Calculated properties

[DFT-r2SCAN] amorphous InGaZnO4 quenched at 3 K/ps, Ga atom (with a share of the trapped electrons; neighbours O at 1.90, 1.91 and 1.93 Å; nearest metal Zn at 2.38 Å; 2.76 Å from the defect) at interstitial H (charge -1; as a hydroxyl; nearest metals Zn at 2.5 Å, Ga at 2.7 Å, Ga at 2.8 Å, Zn at 2.8 Å and In at 2.9 Å) (remark: a learned potential made the glass; metals trap two of the electrons, and in HSE06 such forms are almost never as stable as charge +1): increase in s-electron count within the atomic sphere relative to the same atom without the defect = 0.11
[DFT-r2SCAN] amorphous In-Ga-Zn oxide (In:Ga:Zn = 1:3:2), Ga atom (with a share of the trapped electrons; neighbours O at 1.86, 1.87 and 1.89 Å; nearest metal Ga at 2.40 Å; 2.95 Å from the defect) at interstitial H (charge -1; as a hydroxyl; nearest metals Zn at 2.6 Å, In at 2.6 Å, In at 2.7 Å, Ga at 3.0 Å and Ga at 3.1 Å) (remark: a learned potential made the glass; metals trap two of the electrons, and in HSE06 such forms are almost never as stable as charge +1): increase in s-electron count within the atomic sphere relative to the same atom without the defect = 0.10